Calculated properties

According to HISS, ScZrPSe(11-20) surface in R3m (t_film = 9.2 Å) (remark: doubtful: it includes the strain energy of another functional's geometry) has a surface energy of 1.42 J/m². At the PET-MAD-S 1.6 (machine-learned potential) level, Y₃GeC in Cmcm shows a bulk modulus of 70 GPa. At the r2SCAN+SOC level, TiRh₂Si(100) surface in I4/mmm (t_film = 5.9 Å) shows a density of states within about 0.2 eV of the Fermi level of 0.567 states/eV per atom. At the r2SCAN level, Pd₂Al(100) surface in Pnma (t_film = 5.4 Å) shows a mean distance to the nearest neighbour of 2.556 Å, a distance between the film's outermost nuclei of 4.689 Å and a shortest distance between two atoms of 2.492 Å.